formula; space group; system; theory; remark; result
polar orthorhombic (Pca21) ZrO2 with Ga on 6.25% of the cation sites and compensating vacancies on 1.56% of the O sites; -; (001) film at -1% biaxial strain, one quasi-random Zr30Ga2O63 cell, uniform polarization reversal with oxygen crossing the cation planes, through Pbcm; HSE06 on r2SCAN+rVV10 geometries; -; calculated bandgap energy (at the transition state) 4.96 eV
an N dangling bond (backed by two Si) with added F near the interface of Si3N4 on the polar faces of GaN; -; 2.5 Å into the amorphous Si3N4 from interface 2, the N face, (000-1), of GaN against Si3N4; HISS; "one site in one model; shallow levels aren't counted; a lower structure may be missing; the passivant doesn't stay bonded at the defect; the defect moves or rebonds away from this site"; "lowest-energy charge state with the Fermi level at the GaN valence band edge 2 e; stable defect charge state at E_F = E_C of GaN 0.00 e"
the gas-phase protolysis Ru(C2H5)Cp(CO)2 + HBr → RuCpBr(CO)2 + C2H6; -; -; ωB97X-D3(BJ); -; "entropy change at 298 K and 1 bar from the separated reactants to the singlet activated complex of step 2 of 2 -135.5 J/(mol K); zero-point energy contribution to the transition-state enthalpy relative to the separated reactants (singlet pathway, step 2 of 2) 10.9 kJ/mol"
α-cristobalite SiO2(101) surface with 4.9 single silanol groups/nm²; -; "reaction O-SiMe2Cl* + NH3 → O-SiMe2(NH2)* + HCl (co-reactant's ligand exchange; following O-H* + SiMe2Cl2 → O-SiMe2Cl* + HCl; the grafted Si is bonded to one O of the surface), cell area 1.63 nm²"; HSE06-D3(BJ)//r2SCAN+rVV10; "r2SCAN+rVV10 missed its lab check on barriers; a higher saddle may lie on the way"; "energy barrier relative to the adsorbed reactants 0.86 eV; ΔE_TS (vs. separated reactants) 0.16 eV; reverse activation energy from an intermediate 0.71 eV; effective activation barrier E_eff (maximum height of any state above any preceding state, desorption included) 1.08 eV"
a-InZnO (In:Zn = 5:1); -; "O atom (neighbours Zn at 1.99 Å (which has 4 O), In at 2.10 Å (5 O), In at 2.20 Å (5 O), In at 2.38 Å (5 O); 3.97 Å from the defect) at an O vacancy (charge +2; the missing O was bonded to 4 In; nearest metals In at 2.2 Å, In at 2.2 Å, In at 2.4 Å, In at 2.4 Å and In at 3.0 Å)"; r2SCAN with a full core hole; "such values missed their lab check; a learned potential made the glass"; "ΔE_onset (O K-edge XAS, relative to the same atom without the defect) -0.03 eV; O K-edge absorption centroid shift relative to the same atom without the defect -0.04 eV"
W at the Mo(110)/β-Si3N4(0001) coincidence interface; -; solute coverage 1 atom per 1.05 nm², 15:2 coincidence cell, 19.5° rotation, Si3N4 strained 3.6% and 1.5%; DFT-PBEsol; "the same calculation in r2SCAN missed its lab check; an idealized interface, with no sites tried inside the Si3N4; the fracture surfaces are metastable; the parted face has a broken bond, near which the guest sits; includes a transfer of charge that parted faces wouldn't have"; solute-induced change in the work of separation per solute atom in the Rice-Wang model, solute on the Si3N4 side after fracture (negative = embrittling) 0.47 eV
Ru(EtCp)(dmpd) adsorbed on Ru(10-15) precovered with 1.2 (EtCp) per nm²; -; 1.69 nm² cell, dmpd: 2,4-dimethylpentadienyl; rev-vdW-DF2; -; "shortest Ru_ads–Ru_surf distance 2.50 Å; shortest C–Ru bond length between adsorbate and surface 2.15 Å; maximum C-C bond length within the adsorbate 1.54 Å; max. Ru-C bond length (adsorbate) 2.44 Å"
amorphous In-Zn oxide (In:Zn = 2:1); -; "Zn atom (bonded to 3 O and 1 H; to 4 O without the defect; 1.67 Å from the defect) at interstitial H (charge -1; as H on metal; nearest metals Zn at 1.6 Å, Zn at 1.7 Å, In at 2.9 Å, In at 3.3 Å and Zn at 3.6 Å)"; DFT-r2SCAN; "not checked against measurements; a learned potential made the glass; usually not the lowest form at this charge; includes a lasting rearrangement of the glass; without the cell's charged background, about 0.2 eV higher per unit of positive charge; with the core hole its sign may differ"; "initial-state zinc 1s core-electron binding energy minus its mean value in the film without defects 0.80 eV; initial-state Zn 1s core-level binding energy shift relative to the same atom in the defect-free structure 0.75 eV"
amorphous phase of In-Ga-Zn-O with 3:1:1 cation stoichiometry; -; O atom (bonded to 2 In and 1 Zn at 1.93 to 2.09 Å), sample 8, generated by quenching, no defect introduced; DFT-r2SCAN; "such values missed their lab check; a learned potential made the glass"; "¹⁷O quadrupolar coupling constant C_Q 3.90 MHz; asymmetry parameter of the nuclear quadrupole interaction 0.21"
a-GaZnO (Ga:Zn = 1:5); -; O atom (bonded to 4 Zn at 1.86 to 2.08 Å), sample 4, generated by quenching, no defect introduced; DFT-r2SCAN; "such values missed their lab check; a learned potential made the glass"; "¹⁷O quadrupolar coupling constant C_Q 2.78 MHz; asymmetry parameter of the nuclear quadrupole interaction 0.89"
IrAl (CsCl prototype), Σ3 (112)[1-10] symmetric tilt grain boundary, Zn on Ir site; -; solute coverage of one atom per 0.88 nm²; DFT-PBEsol; not checked against measurements; change in ideal work of separation per segregant atom, Rice-Wang thermodynamic model, segregant at its most favourable site on either fracture surface (negative if embrittling) -1.62 eV
Si; -; substitutional As dopant adjacent to a Cl interstitial defect, total magnetic moment 0 μB for q = +2 and 1 μB for q = +1; DD-r2SCAN + one-dimensional multiphonon theory with HSE06 coupling; "one charge is never the lowest (negative U); the pair isn't bound at some charges; from an extrapolated curve; such values missed their lab check badly, and real capture can be far faster"; direct multiphonon hole capture cross-section at 300 K, charge state +1 3.7e-18 cm²
the reaction cyclo[C(CH2CH3)CH2CH2CH2CH]* → cyclo[C(CH2CH3)CH2CH2CHCH]* + H* on Al/Ru-terminated RuAl(110); -; -; rev-vdW-DF2; -; "transition-state C–H bond length for the bond being broken 1.52 Å; ν_imag of the transition state (magnitude, slab frozen) 819 cm^-1; net adsorbate charge at the transition state from Bader analysis -0.48 e; ZPE(TS) − ZPE(reactant state) -0.13 eV"
amorphous Al2O3 surface at a coverage of 7.2 OH per nm²; -; "surface O atom (bonded to H and 2 Al; donating an H bond to O; 2.5 Å below the adsorbate-free surface's top heavy atom) beside the adsorbed product of the step O-H* + Si2Cl6 → O-Si(SiCl3)Cl2* + HCl (SiCl3 = trichlorosilyl), at a coverage of 0.90/nm²"; r2SCAN+rVV10; "one small patch, and a learned potential made the glass; the surface is metastable, as it has a lower form; the product may have lower forms"; "d_O-H 1.03 Å; smallest bond length d(O–Al) 1.78 Å; maximum O–Al bond length 1.80 Å; r(H···O) as hydrogen-bond donor 1.54 Å"
2H-MoS2; P63/mmc; interstitial H, net spin 1 μB at charge 0 and 0 μB at charge -1; HISS + one-dimensional multiphonon theory with HSE06 coupling; "one charge would lose its carrier to a band; such values missed their lab check badly, and real capture can be far faster"; electron capture cross section by direct multiphonon emission at 300 K for the defect in charge state 0 3.3e-17 cm²
C-type Y2O3; -; Hf at the Y position adjacent to a H interstitial defect, charge 0, C1 symmetry, local vibrational mode: the 2nd highest of 3; PBEsol at r2SCAN's lattice; -; harmonic vibrational frequency 1054 cm^-1
SiC; F-43m; Sc on Si's site at the Si core of the 30° Shockley partial, Burgers vector 1/6⟨112⟩, line along ⟨110⟩, glide plane (111), core structure: glide set, with its core atoms paired along the line, one defect per 12.3 Å of line; HSE06 on r2SCAN geometries; the same calculation in r2SCAN missed its lab check in Si; "defect–dislocation binding energy at midgap E_F, q = +1 at the core and q = -1 in the bulk, positive for attraction 1.79 eV; binding energy to the dislocation in charge state -1 (positive = attractive) 1.17 eV"
a-GaZnO (Ga:Zn = 5:1); -; Ga atom (bonded to 6 O at 1.88 to 2.29 Å), sample 7, generated by quenching, no defect introduced; DFT-r2SCAN; "such values missed their lab check; a learned potential made the glass"; "NQCC C_Q for Ga-71 28.1 MHz; asymmetry parameter of the nuclear quadrupole interaction 0.38"
pristine Mo(110); -; "C atom (bonded to H, 2 C and Hf; one of 7 alike) of intact adsorbed Hf(MeCp)2Me(OMe), at a coverage of 0.65/nm²"; r2SCAN ΔSCF on r2SCAN+rVV10 geometries; "not checked against measurements; partly dissociated, with a bond stretched by over 18%; at best metastable, as a reacted form is lower"; "core-level C 1s binding-energy shift (relative to C bonded to H, 2 C and Hf in gaseous Hf(MeCp)2Me(OMe), a weighted mean over 8 such atoms, after adding the adsorbate-free surface's work function) -0.41 eV; initial-state part of the C 1s shift (relative to C bonded to H, 2 C and Hf in gaseous Hf(MeCp)2Me(OMe), a weighted mean over 8 such atoms, after adding the adsorbate-free surface's work function) 1.82 eV; final-state (screening) part of the C 1s shift (relative to C bonded to H, 2 C and Hf in gaseous Hf(MeCp)2Me(OMe), a weighted mean over 8 such atoms, after adding the adsorbate-free surface's work function) -2.23 eV"
ordered Hf0.5Zr0.5O2; Pc, No. 7; Al at the Zr position adjacent to a H interstitial defect, polar orthorhombic phase, Hf and Zr in alternate (001) planes, charge +1, spin 1/2, about C1 symmetry, nucleus: Al with 5 O at 1.85 to 1.97 Å and 1 H at 2.13 Å, part of the defect, 2.52 Å from the atom with the most spin; PBEsol on HSE06 geometries; "a lower, rearranged state exists; the isotropic part lacks core polarization"; "²⁷Al isotropic hyperfine coupling constant -5.08 MHz; ²⁷Al dipolar hyperfine coupling b (A_∥ = a_iso + 2b) 0.60 MHz"
scission of surface-bound Hf(NH3)F2 into surface-bound HfF2 and NH3 on the Hf/N termination of HfN(100); -; -; optB88-vdW//rev-vdW-DF2; the same calculation in rev-vdW-DF2 missed its lab check; intrinsic activation energy of the surface step, from the adsorbed reactant 0.91 eV
exchange reaction MoI4(g) + BCl3(g) → MoClI3(g) + BCl2I(g); -; -; ωB97M-V//ωB97X-D3(BJ); not checked against measurements; "reaction enthalpy ΔH_r (298 K) 33.8 kJ/mol; Δ_rG(100 °C, 1 bar) 23.3 kJ/mol; Δ_rG(200 °C, 1 bar) 20.2 kJ/mol; Δ_rG(300 °C, 1 bar) 17.1 kJ/mol; Δ_rG(400 °C, 1 bar) 13.9 kJ/mol"
the reaction Ni(iPr-amd)* → Ni(CH3CH(CH2)NC(CH3)NCH(CH3)CH3)* + H* on Ni/Si-terminated NiSi(010) (axes b < a < c); -; iPr-amd: N,N'-diisopropylacetamidinate; r2SCAN+rVV10//rev-vdW-DF2; this method puts whole depositions too far uphill; reaction energy with each species adsorbed separately -0.81 eV
rearranged form of amorphous InGaZnO4 with OH, then modified (OH replaced by F: 1.7 per nm²); -; recoil ejection of F from the surface, kick along the outward normal to the F atom, which has 1 F-In bond to the surface and lies 0.55 Å below the highest atom, 1.16 nm² cell at 0 K, one trajectory after a recoil of 5.819 eV; r2SCAN molecular dynamics; "the fragment may still share charge with the slab where its flight was stopped; a learned potential made the glass"; "kinetic energy of F along the surface normal at t = 7.16 fs 5.09 eV; kinetic energy of F along the surface normal at t = 15.04 fs 3.95 eV; kinetic energy of F along the surface normal at t = 22.36 fs 3.12 eV; kinetic energy of F along the surface normal at t = 32.86 fs 2.34 eV; kinetic energy of F along the surface normal at t = 43.36 fs 1.90 eV; kinetic energy of F along the surface normal at t = 55.36 fs 1.61 eV"
m-ZrO2 (P21/c); -; lattice-matched to the polar phase's (011) plane under -2% biaxial strain, in its own preferred orientation by energy; r2SCAN+rVV10; -; in-plane film stress, averaged over the two in-plane directions (tensile > 0) 4.0 GPa
F-covered Au(111) at a coverage of 1.1 F atoms/nm², starting from the clean surface; -; 0.87 nm² supercell; r2SCAN+rVV10; this method missed its lab check on level shifts; "WF 5.55 eV; ΔWF vs. unmodified surface 0.28 eV"
Mo self-diffusion along the coincidence interface of Mo(110) with Ti(0001); -; CSL-type match of 15:14 surface cells, in-plane rotation 0.4°, Ti strain 1.4% and -0.6%; RPBE; "the same calculation in r2SCAN missed its lab check; an idealized interface; may depend on the cell's width; metastable, as the host can rebuild around the defect; the interface's composition is only metastable; not relaxed in its magnetic state"; E_f(Mo_i) -0.61 eV
cubic Sc2O3; -; Pt at the Sc position, substitutional on Wyckoff site 24d with 6 oxygen atoms around it at a mean 2.12 Å, each species in equilibrium with its pure element; DFT-HSE06; "a hybrid suits this metal reservoir poorly; not checked against measurements"; "E_form (E_F at midgap) 9.48 eV; stable charge state q at midgap E_F 0.00 e; defect formation energy at the valence band maximum (q = +3) 5.95 eV; defect formation energy at the valence band maximum (q = +2) 5.95 eV; defect formation energy at the valence band maximum (q = +1) 6.76 eV; defect formation energy at the valence band maximum (q = 0) 9.48 eV"
a regular Al-O bond near the interface of SiO2 on the polar faces of Al0.25Ga0.75N; -; 0.1 Å into the amorphous SiO2 from interface 1, the metal face, (0001), of Al0.25Ga0.75N against SiO2, total charge 0, reaction: Al-O + H2 → Al-H + H-O; HISS; "one path at one site in one model; not checked against measurements"; reverse energy barrier 0.16 eV
monoclinic HfO2; -; S at the O position adjacent to Ti at the Hf position, charge +1, spin 1/2, on the O site with 3 Hf at a mean 2.08 Å, about C1 symmetry, nucleus: Hf with 6 O at 2.03 to 2.21 Å and 1 S at 2.87 Å, 2.87 Å from the atom with the most spin; DFT-HSE06; this charge is never the stable one; "net spin within the atom's Voronoi cell 0.036 electrons; local p-channel spin population (PAW-sphere projection) 0.002 electrons; atomic d spin population ρ_d (PAW sphere) 0.016 electrons"
amorphous phase of In-Ga-Zn-O with 1:2:1 cation stoichiometry; -; "O atom (bonded to 1 In and 2 Ga; to 2 In and 2 Ga without the defect; 3.07 Å from the defect) at an O vacancy with one H 2.3 Å away (charge -1; as H on metal; the missing O was bonded to 1 In, 2 Ga and 1 Zn; the metals nearest to the vacant site are Ga at 1.6 Å, In at 1.7 Å, Ga at 2.5 Å, Zn at 2.6 Å and In at 3.7 Å)"; HSE06 on r2SCAN geometries; "such values missed their lab check; a learned potential made the glass; metals trap two of the electrons, and in HSE06 such forms are almost never as stable as charge +1"; ¹⁷O quadrupolar coupling constant C_Q 4.35 MHz
bare θ-TaN(0001), ending in Ta; -; "surface Ta atom (bonded to 3 N, and to 2 O and C of the adsorbate; 0.1 Å above the adsorbate-free surface's top heavy atom) beside reacted HCOOH (split into CH2O (on Ta) and O (on Ta)), at a coverage of 1.12/nm²"; PBEsol ΔSCF on r2SCAN+rVV10 geometries; "its lab check passed, but had no case like this; the surface is metastable, as it has a lower form; its calibration, in a metal, may not carry over; other products may be lower"; BE(Ta 4f7/2) relative to the Fermi edge with single-line experimental calibration 23.20 eV